We ran r2SCAN meta-GGA on Hf_{Ti} in TiV7 (R-3m) (1 of 4 replaced) (remark: doubtful: it includes the strain energy of another functional's geometry) and found that its ΔE_sub is 0.50 eV. We ran r2SCAN+rVV10 on Re_{W} in ReO3-type tungsten(VI) oxide (1 of 8 replaced) (remark: doubtful) and found that its ΔE_sub is 1.93 eV.